DFT results

1. Mo segregated to the (21-31) twin boundary of hcp Ru, solute concentration at the boundary of 1 atom/0.93 nm²: DFT (r2SCAN) (remark: this method missed its lab check) segregation energy at the preferred site with respect to the substitutional position in bulk Ru (negative = exothermic) -0.33 eV